Computed values

clean monoclinic ZrO$_2$($\bar{1}$11) surface, Zr atom (in C6H18N3Zr; bonded to 3 N, and to 3 O of the surface) of reacted Zr(NMe2)4 (split into C6H18N3Zr (on O and Zr) and C2H6N (on Zr)), coverage = 0.75/nm2 by r2SCAN ΔSCF on r2SCAN+rVV10 geometries (remark: not checked against measurements; other products may be lower; less sure for a transition metal in a compound) → core-level Zr 3d5/2 binding-energy shift (relative to Zr bonded to 4 N in gaseous Zr(NMe2)4) 0.94 eV, initial-state part of the Zr 3d5/2 shift (relative to Zr bonded to 4 N in gaseous Zr(NMe2)4) 1.89 eV, final-state (screening) part of the Zr 3d5/2 shift (relative to Zr bonded to 4 N in gaseous Zr(NMe2)4) -0.95 eV